Simulation summary

formula; space group; theory; result
Rh₂Ga₂Ge; P-3m1, no. 164; MACE-MPA-0 (machine-learned potential); lowest optical phonon at the zone centre (negative if imaginary) 102.5 cm⁻¹
LiAlSe₂; P-4m2, no. 115; GGA-PBEsol; "lowest optical phonon at the zone centre (negative if imaginary) 82.38 cm⁻¹; mean electronic relative permittivity 5.153; long-wavelength refractive index (mean over directions) 2.270; birefringence (extraordinary less ordinary index) -0.110"